- tetragonal Pt5Au [P4/mmm]: HSE06 hybrid DFT mean atomic volume 15.5 Å³ per atom